Calculated properties

Compound	Symmetry	Case	Theory	Remark	Result
2H-MoS2	-	N atom occupying a S lattice site paired with a N atom occupying a S lattice site, 2H polytype, at the measured lattice, charge 0, atom: Mo with 2 N at 2.03 Å and 4 S at 2.38 Å, 2.0 Å from the defect	r2SCAN ΔSCF	such values missed their lab check, which had only other elements	core-level Mo 3d binding-energy shift (relative to the perfect crystal) 0.15 eV; initial-state part of the Mo 3d shift (relative to the perfect crystal) 0.17 eV; final-state (screening) part of the Mo 3d shift (relative to the perfect crystal) -0.02 eV
2H-WSe2	P63/mmc	Mo on W's site next to a vacancy of Se, 2H polytype, at the measured lattice, charge 0, atom: Mo with 5 Se at 2.49 to 2.53 Å and 2 W at 3.09 Å, part of the defect	r2SCAN ΔSCF	such values missed their lab check, which had only other elements	core-level Mo 3d binding-energy shift (relative to Mo on W's site at charge 0) 0.00 eV; initial-state part of the Mo 3d shift (relative to Mo on W's site at charge 0) 0.05 eV; final-state (screening) part of the Mo 3d shift (relative to Mo on W's site at charge 0) -0.05 eV
a-HfO2/1L-MoS2 heterostructure	-	Mo atom (bonded to 6 S at 2.39 to 2.40 Å; 3.1 Å into the monolayer MoS2 from the interface) in a stack	PBEsol ΔSCF on HSE06+D3(BJ) geometries	atoms' shifts narrowly missed their lab check; one small model of the interface	core-level Mo 3d binding-energy shift (relative to the mean line inside the monolayer MoS2) 0.00 eV; initial-state part of the Mo 3d shift (relative to the mean line inside the monolayer MoS2) 0.00 eV; final-state (screening) part of the Mo 3d shift (relative to the mean line inside the monolayer MoS2) 0.00 eV
4H-SiC	-	Mo atom occupying a Si lattice site, 4H polytype, charge +2, on the Si site with 4 C at 1.89 to 1.90 Å, atom: Mo with 4 C at 1.94 to 1.96 Å, part of the defect	HSE06 ΔSCF on r2SCAN geometries	such values missed their lab check, which had only other elements	core-level Mo 3d binding-energy shift (relative to interstitial Mo at charge 0) 5.00 eV